DFT results

When AuAg5Te4 (C2/m) is calculated with r2SCAN+rVV10, the unscreened free-carrier plasma energy ħω_p is 2.42 eV, the minimum unscreened plasma energy over polarizations is 0.79 eV, the energy of the lowest-lying plasmon is 11.20 eV, the solar absorptivity of the opaque material is 58 %, the fraction of daylight transmitted by a 10-nm-thick film is 33 % and the width of the hyperbolic region is 0.00 eV.
When SrRhCu<sub>2</sub>Ga<sub>4</sub> (R-3m, no. 166) is calculated with DFT-r2SCAN, the unscreened free-carrier plasma energy ħω_p is 5.05 eV, the minimum unscreened plasma energy over polarizations is 1.07 eV, the energy of the lowest-lying plasmon is 13.36 eV, the Q<sub>LSP</sub> (−ε′/ε″) at 633 nm is 0.26, the solar absorptivity of the opaque material is 40 % and the fraction of daylight transmitted by a 10-nm-thick film is 37 %.
We ran DFT-r2SCAN on AgZn2 (C2/m) and found that its unscreened free-carrier plasma energy ħω_p is 8.61 eV, its minimum unscreened plasma energy over polarizations is 8.05 eV, its energy of the lowest-lying plasmon is 9.99 eV, its Q<sub>LSP</sub> (−ε′/ε″) at 633 nm is 0.62, its solar absorptivity of the opaque material is 21 % and its fraction of daylight transmitted by a 10-nm-thick film is 21 %.
When ErPtAl (Pnma) is calculated with DFT-r2SCAN, the unscreened free-carrier plasma energy ħω_p is 3.74 eV, the minimum unscreened plasma energy over polarizations is 2.98 eV, the energy of the lowest-lying plasmon is 15.21 eV, the Q<sub>LSP</sub> (−ε′/ε″) at 633 nm is 0.19, the solar absorptivity of the opaque material is 42 % and the fraction of daylight transmitted by a 10-nm-thick film is 31 %.
When BaPd<sub>2</sub>Au<sub>10</sub> (Fmmm, no. 69) is calculated with DFT-r2SCAN, the unscreened free-carrier plasma energy ħω_p is 4.40 eV, the minimum unscreened plasma energy over polarizations is 3.82 eV, the Q<sub>LSP</sub> (−ε′/ε″) at 633 nm is 0.31, the solar absorptivity of the opaque material is 38 %, the fraction of daylight transmitted by a 10-nm-thick film is 32 % and the width of the hyperbolic region is 0.00 eV.
When TaNi<sub>2</sub>Sb<sub>2</sub> (Pnma, no. 62) is calculated with r2SCAN+rVV10, the unscreened free-carrier plasma energy ħω_p is 4.00 eV, the minimum unscreened plasma energy over polarizations is 1.04 eV, the energy of the lowest-lying plasmon is 17.13 eV, the solar absorptivity of the opaque material is 48 %, the fraction of daylight transmitted by a 10-nm-thick film is 21 % and the width of the hyperbolic region is 0.14 eV.
We ran DFT-r2SCAN on La2Ga3Al3 (Pm) and found that its unscreened free-carrier plasma energy ħω_p is 3.63 eV, its minimum unscreened plasma energy over polarizations is 2.73 eV, its energy of the lowest-lying plasmon is 13.28 eV, its Q<sub>LSP</sub> (−ε′/ε″) at 633 nm is 0.31, its solar absorptivity of the opaque material is 37 % and its fraction of daylight transmitted by a 10-nm-thick film is 18 %.
We ran DFT-r2SCAN on Hf<sub>5</sub>Ga<sub>2</sub>Bi (I4/mcm, no. 140) and found that its unscreened free-carrier plasma energy ħω_p is 2.85 eV, its minimum unscreened plasma energy over polarizations is 2.38 eV, its energy of the lowest-lying plasmon is 17.18 eV, its solar absorptivity of the opaque material is 48 %, its fraction of daylight transmitted by a 10-nm-thick film is 30 % and its width of the hyperbolic region is 0.00 eV.
We ran DFT-r2SCAN on Ba<sub>2</sub>Zn<sub>5</sub>Ga<sub>3</sub> (P-4m2, no. 115) and found that its unscreened free-carrier plasma energy ħω_p is 4.50 eV, its minimum unscreened plasma energy over polarizations is 3.68 eV, its energy of the lowest-lying plasmon is 11.05 eV, its Q<sub>LSP</sub> (−ε′/ε″) at 633 nm is 0.21, its solar absorptivity of the opaque material is 37 % and its fraction of daylight transmitted by a 10-nm-thick film is 23 %.
When La<sub>2</sub>Ru<sub>2</sub>Ge (C2/c, no. 15) is calculated with DFT-r2SCAN, the unscreened free-carrier plasma energy ħω_p is 1.55 eV, the minimum unscreened plasma energy over polarizations is 1.49 eV, the energy of the lowest-lying plasmon is 12.42 eV, the solar absorptivity of the opaque material is 42 %, the fraction of daylight transmitted by a 10-nm-thick film is 16 % and the width of the hyperbolic region is 0.00 eV.
When Sr<sub>2</sub>Ni<sub>2</sub>Ir (C2/c, no. 15) is calculated with DFT-r2SCAN, the unscreened free-carrier plasma energy ħω_p is 2.68 eV, the minimum unscreened plasma energy over polarizations is 2.22 eV, the energy of the lowest-lying plasmon is 8.54 eV, the solar absorptivity of the opaque material is 49 %, the fraction of daylight transmitted by a 10-nm-thick film is 33 % and the width of the hyperbolic region is 0.00 eV.
When HfNiRhIr (Pmmm) is calculated with DFT-r2SCAN, the unscreened free-carrier plasma energy ħω_p is 5.09 eV, the minimum unscreened plasma energy over polarizations is 4.54 eV, the energy of the lowest-lying plasmon is 23.10 eV, the solar absorptivity of the opaque material is 41 %, the fraction of daylight transmitted by a 10-nm-thick film is 20 % and the width of the hyperbolic region is 0.00 eV.
We ran DFT-r2SCAN on ScRu<sub>2</sub>SiC (Cmcm, no. 63) and found that its unscreened free-carrier plasma energy ħω_p is 3.37 eV, its minimum unscreened plasma energy over polarizations is 3.13 eV, its energy of the lowest-lying plasmon is 19.08 eV, its solar absorptivity of the opaque material is 47 %, its fraction of daylight transmitted by a 10-nm-thick film is 24 % and its width of the hyperbolic region is 0.00 eV.
We ran DFT-r2SCAN on CrPd<sub>3</sub> (I4/mmm, no. 139) and found that its unscreened free-carrier plasma energy ħω_p is 4.62 eV, its minimum unscreened plasma energy over polarizations is 4.13 eV, its energy of the lowest-lying plasmon is 8.15 eV, its Q<sub>LSP</sub> (−ε′/ε″) at 633 nm is 0.63, its solar absorptivity of the opaque material is 31 % and its fraction of daylight transmitted by a 10-nm-thick film is 28 %.
When Ba<sub>4</sub>Se<sub>3</sub>Cl (I4/mmm, no. 139) is calculated with r2SCAN+rVV10, the unscreened free-carrier plasma energy ħω_p is 2.89 eV, the minimum unscreened plasma energy over polarizations is 2.72 eV, the energy of the lowest-lying plasmon is 1.42 eV, the transparency bandwidth above the plasmon resonance is 1.89 eV, the solar absorptivity of the opaque material is 69 % and the fraction of daylight transmitted by a 10-nm-thick film is 97 %.
When ZrNi<sub>9</sub>Al<sub>2</sub> (P4/mmm, no. 123) is calculated with DFT-r2SCAN, the unscreened free-carrier plasma energy ħω_p is 2.82 eV, the minimum unscreened plasma energy over polarizations is 2.33 eV, the energy of the lowest-lying plasmon is 17.42 eV, the Q<sub>LSP</sub> (−ε′/ε″) at 633 nm is 0.34, the solar absorptivity of the opaque material is 37 % and the fraction of daylight transmitted by a 10-nm-thick film is 19 %.